(0001) surface of graphite, one impact of a neutral 56 eV Ar atom, incident along the normal, aimed at a point 0.1 Å from the middle of the widest gap between the top atoms, on a line that passes 1.32 Å from C at the top and 1.36 Å from C at the top, slab at 0 K / r2SCAN molecular dynamics (remark: one trajectory, not a mean) / greatest depth of the Ar (below the host's highest atom, negative above it) 0.25 Å / closest approach of the projectile to any C atom 1.69 Å
cluster of 4 Ni atoms on the clean Ti termination of TiN(111), energetically best arrangement flat on the substrate / PBEsol (remark: the slab's magnetism may be an artefact) / shortest Ni-Ni distance within the cluster 2.47 Å / shortest distance to a surface Ti atom 2.31 Å / net Bader charge on the cluster -2.73 e / net Hirshfeld spin moment on the cluster 0.1 μB / adhesion energy against the free cluster frozen in this shape (positive if bound) 13.76 eV
gas-phase dissociative electron attachment e⁻ + LaCl3(NHMe2) → LaCl2(NHMe2)⁻ + Cl / r2SCAN-D4//ωB97X-D3(BJ) (remark: not checked against measurements) / thermochemical threshold energy at 0 K 4.89 eV
a-In–Ga–Zn–O with cation ratio In:Ga:Zn = 2:1:1, hydroxyl's O at an O vacancy holding two H (charge +2) / r2SCAN (remark: such values missed their lab check; a learned potential made the glass; some sites include a lasting rearrangement of the glass) / size of the quadrupole coupling C_Q of ¹⁷O (mean over 7 sites) 5.80 MHz / size of the quadrupole coupling C_Q of ¹⁷O (lowest of 7 sites) 4.65 MHz / size of the quadrupole coupling C_Q of ¹⁷O (highest of 7 sites) 6.68 MHz / scatter (1σ) of the size of the quadrupole coupling C_Q of ¹⁷O (over 7 sites) 0.79 MHz